{"formula": "Tl2IF5", "sg": "P-1", "xc": "r²SCAN+rVV10", "effective electron mass at 28° to the [101] direction [mₑ]": 0.43, "effective electron mass at 3° to the b* axis [mₑ]": 1.1, "effective electron mass at 8° to the [10−1] direction [mₑ]": 1.6}
{"formula": "SrCuNb2O6F", "sg": "I-4m2", "xc": "r2SCAN", "m_e* (∥ ab) [mₑ]": 0.39}
{"formula": "RbRuTeO6", "sg": "P312", "xc": "r2SCAN", "m_e* (∥ ab) [mₑ]": 1.9, "electron effective mass along [001] [mₑ]": 48}
{"formula": "NbVO4", "sg": "I41md", "xc": "r²SCAN+U", "m_e* (∥ ab) [mₑ]": 2.1, "electron effective mass along [001] [mₑ]": 5.1}
{"formula": "NaLaSeS", "sg": "R3m", "xc": "r²SCAN+rVV10", "m_e* (∥ ab) [mₑ]": 0.65, "electron effective mass along [001] [mₑ]": 0.63}
{"formula": "Cs2Ce2Se5", "sg": "Cmce", "xc": "r²SCAN+rVV10", "electron effective mass along [001] [mₑ]": 22, "conduction-band effective mass along b [mₑ]": 22}
{"formula": "ordered inverse spinel Mg2MnO4", "xc": "r²SCAN+U", "m_e* (∥ ab) [mₑ]": 4.4, "electron effective mass along [001] [mₑ]": 7.6}
{"formula": "BaSrZnAs2", "sg": "Cmc21", "xc": "r²SCAN+rVV10", "electron effective mass along a [mₑ]": 0.19, "electron effective mass along [001] [mₑ]": 0.25, "conduction-band effective mass along b [mₑ]": 0.44}
{"formula": "Cs3YAc2O6", "sg": "C2/m", "xc": "r2SCAN", "conduction-band effective mass along b [mₑ]": 0.47, "conduction-band effective mass 7° off the bc-plane normal [mₑ]": 0.51, "electron m* at 7° relative to the c axis [mₑ]": 0.72}
{"formula": "C16H13NO4S", "sg": "P-1", "xc": "r²SCAN+rVV10", "effective electron mass at 9° to the b* axis [mₑ]": 1.7, "effective mass of electrons at an angle of 6° to the crystallographic a axis [mₑ]": 6.0}
{"formula": "Sr2CrF8", "sg": "C2/m", "xc": "r²SCAN+U", "electron effective mass along [001] [mₑ]": 5.8}
{"formula": "AlSbO3", "sg": "P212121", "xc": "r²SCAN+rVV10", "electron effective mass along a [mₑ]": 1.3, "electron effective mass along [001] [mₑ]": 1.5, "conduction-band effective mass along b [mₑ]": 2.9}
{"formula": "C4H9O3ReS", "sg": "P212121", "xc": "r²SCAN+rVV10", "electron effective mass along a [mₑ]": 10, "electron effective mass along [001] [mₑ]": 20, "conduction-band effective mass along b [mₑ]": 24}
{"formula": "Bi2Hg3S2Cl8", "sg": "C2/m", "xc": "r²SCAN+rVV10", "conduction-band effective mass along b [mₑ]": 0.82, "conduction-band effective mass 9° off the bc-plane normal [mₑ]": 1.6, "electron m* at 9° relative to the c axis [mₑ]": 3.0}
{"formula": "Tl2Y2TiS6", "sg": "C2/m", "xc": "r²SCAN+rVV10", "conduction-band effective mass along b [mₑ]": 1.9, "electron m* at 6° relative to the c axis [mₑ]": 2.3, "conduction-band effective mass 6° off the bc-plane normal [mₑ]": 3.2}
{"formula": "NaY(BH4)4", "sg": "Cmcm", "xc": "r2SCAN", "electron effective mass along a [mₑ]": 0.99, "conduction-band effective mass along b [mₑ]": 1.0, "electron effective mass along [001] [mₑ]": 3.5}
{"formula": "Cs3PrAc2Se6", "sg": "C2/m", "xc": "r²SCAN+rVV10", "conduction-band effective mass along b [mₑ]": 0.49, "effective mass of electrons at an angle of 6° to the crystallographic a axis [mₑ]": 0.50, "electron effective mass at 6° from the normal to the ab plane [mₑ]": 0.60}
{"formula": "Mn4Si5O15", "sg": "P-1", "xc": "r²SCAN+U", "electron effective mass along a [mₑ]": 1.1}
{"formula": "PbSb2O6-type CaSb2O6", "sg": "P-31m", "xc": "r2SCAN", "m_e* (∥ ab) [mₑ]": 0.38, "electron effective mass along [001] [mₑ]": 0.56}
{"formula": "NaTlPdF6", "sg": "P42nm", "xc": "r2SCAN", "m_e* (∥ ab) [mₑ]": 0.83, "electron effective mass along [001] [mₑ]": 0.74}
{"formula": "PuPO4", "sg": "P21/c", "xc": "r2SCAN", "electron m* at 5° relative to the c axis [mₑ]": 24, "conduction-band effective mass along b [mₑ]": 40}
{"formula": "RaF4", "sg": "R-3m", "xc": "r2SCAN", "electron effective mass along [001] [mₑ]": 1.0}
{"formula": "Ce2PdS4", "sg": "Fdd2", "xc": "r2SCAN", "electron effective mass along a [mₑ]": 16, "electron effective mass along [001] [mₑ]": 24, "conduction-band effective mass along b [mₑ]": 30}
{"formula": "MgGaAlTe4", "sg": "I-4", "xc": "r²SCAN+rVV10", "m_e* (∥ ab) [mₑ]": 0.54, "electron effective mass along [001] [mₑ]": 0.45}